DFT results

amorphous-phase Al2O3, one Ne atom, at the top of the barrier for crossing a ring of 4 Al and 4 O at one periodic cell's bottleneck, centred 1.62 Å from the nearest atom of the undisturbed structure, closest gas–glass contact Ne–O 2.19 Å | r2SCAN+rVV10 (remark: a learned potential made the glass; bonds of the glass change) | harmonic wavenumber ν̃ of the highest-frequency guest mode in a rigid glass matrix: 470 cm⁻¹ | 2nd highest harmonic vibrational wavenumber of the guest in the rigid glass: 290 cm⁻¹
amorphous SiOCN with 11% H (modelled as Si40O40N18C10H14), one N2 molecule, at one cell's lowest site, centred 2.93 Å from the nearest atom of the undisturbed glass, closest contact N to H 2.34 Å, at rest | r2SCAN+rVV10 (remark: the glass is a bond-switching model; for the intact gas, which may also react with the glass) | harmonic wavenumber ν̃ of the highest-frequency guest mode in a rigid glass matrix: 2500 cm⁻¹ | 2nd highest harmonic vibrational wavenumber of the guest in the rigid glass: 90 cm⁻¹ | harmonic wavenumber ν̃ of the 3rd highest guest mode in a rigid glass matrix: 90 cm⁻¹ | rigid-host harmonic frequency ω of guest mode 4 (in descending order of frequency): 70 cm⁻¹ | rigid-host harmonic frequency ω of guest mode 5 (in descending order of frequency): 50 cm⁻¹
amorphous TiO2, one He atom, at one cell's lowest site, centred 2.49 Å from the nearest atom of the undisturbed glass, closest contact He to O 2.52 Å, at rest | r2SCAN+rVV10 (remark: a learned potential made the glass) | harmonic wavenumber ν̃ of the highest-frequency guest mode in a rigid glass matrix: 320 cm⁻¹ | 2nd highest harmonic vibrational wavenumber of the guest in the rigid glass: 280 cm⁻¹ | harmonic wavenumber ν̃ of the 3rd highest guest mode in a rigid glass matrix: 220 cm⁻¹
amorphous-phase HfSiO4, one Ar atom, transition state at the bottleneck of one cell, in a ring of 3 Hf, 4 Si and 7 O atoms, centered 1.53 Å from the nearest atom of the unperturbed glass, shortest contact Ar–O 2.58 Å | r2SCAN+rVV10 (remark: a learned potential made the glass) | harmonic wavenumber ν̃ of the highest-frequency guest mode in a rigid glass matrix: 280 cm⁻¹ | 2nd highest harmonic vibrational wavenumber of the guest in the rigid glass: 120 cm⁻¹
amorphous Si40C44H60 (SiC:H, [H] = 42 at.%), one H2O molecule, at the transition state in the bottleneck of one cell, centered 1.4 Å from the nearest atom of the unperturbed glass, shortest contact H···H 1.45 Å | r2SCAN+rVV10 (remark: the glass is a bond-switching model) | rigid-host harmonic frequency ω of guest mode 7 (in descending order of frequency): 210 cm⁻¹ | rigid-host harmonic frequency ω of guest mode 8 (in descending order of frequency): 180 cm⁻¹
silicon oxycarbide (amorphous, 9 at% C, 0 at% H, model formula Si42C10O64), one H2O molecule, at the TS, bottleneck of one cell, d(center–nearest atom) = 2.4 Å in the unperturbed host, guest–host d_min = 1.98 Å for H···O | r2SCAN+rVV10 (remark: the glass is a bond-switching model; for the intact gas, which may also react with the glass; the gas only turns or shifts at the saddle; the top is approximate, as no saddle converged) | harmonic wavenumber ν̃ of the highest-frequency guest mode in a rigid glass matrix: 3890 cm⁻¹ | 2nd highest harmonic vibrational wavenumber of the guest in the rigid glass: 3790 cm⁻¹ | harmonic wavenumber ν̃ of the 3rd highest guest mode in a rigid glass matrix: 1590 cm⁻¹ | rigid-host harmonic frequency ω of guest mode 4 (in descending order of frequency): 450 cm⁻¹ | rigid-host harmonic frequency ω of guest mode 5 (in descending order of frequency): 360 cm⁻¹ | rigid-host harmonic frequency ω of guest mode 6 (in descending order of frequency): 230 cm⁻¹
amorphous-phase Al2SiO5, one H2O molecule, at rest in the lowest-energy site of one cell, centered 2.09 Å from the nearest atom of the pristine glass, shortest contact H–O 1.47 Å | r2SCAN+rVV10 (remark: a learned potential made the glass; bonds of the glass change; for the intact gas, which may also react with the glass) | harmonic wavenumber ν̃ of the highest-frequency guest mode in a rigid glass matrix: 3180 cm⁻¹ | 2nd highest harmonic vibrational wavenumber of the guest in the rigid glass: 2870 cm⁻¹ | harmonic wavenumber ν̃ of the 3rd highest guest mode in a rigid glass matrix: 1650 cm⁻¹ | rigid-host harmonic frequency ω of guest mode 4 (in descending order of frequency): 950 cm⁻¹ | rigid-host harmonic frequency ω of guest mode 5 (in descending order of frequency): 920 cm⁻¹ | rigid-host harmonic frequency ω of guest mode 6 (in descending order of frequency): 740 cm⁻¹
a-Si:H (10% H, H12Si108 cell), one HF molecule, at one cell's bottleneck, in a ring of 16 Si atoms, centred 1.39 Å from the nearest atom of the undisturbed glass, closest contact H to H 1.22 Å, at the transition state | r2SCAN+rVV10 (remark: a learned potential made the glass; for the intact gas, which may also react with the glass) | harmonic wavenumber ν̃ of the highest-frequency guest mode in a rigid glass matrix: 3110 cm⁻¹ | 2nd highest harmonic vibrational wavenumber of the guest in the rigid glass: 690 cm⁻¹ | harmonic wavenumber ν̃ of the 3rd highest guest mode in a rigid glass matrix: 560 cm⁻¹ | rigid-host harmonic frequency ω of guest mode 4 (in descending order of frequency): 330 cm⁻¹ | rigid-host harmonic frequency ω of guest mode 5 (in descending order of frequency): 180 cm⁻¹